When ordered In$_{0.5}$Ga$_{0.5}$P$_{0.5}$As$_{0.5}$ (Cm, monoclinic) ((001)-plane biaxial strain: -3%) is calculated with PBE (remark: doubtful: the gap is so narrow that the bands may be inverted), the mean electron effective mass is 0.03 electron masses.
We ran PBE on Li$_2$TiWO$_6$ (R3, rhombohedral) (uniaxial strain ε = -0.75% along [0001]) and found that its energy relative to the unstrained cell is 0.413 meV/atom and its uniaxial stress, positive in tension is -1.451 GPa.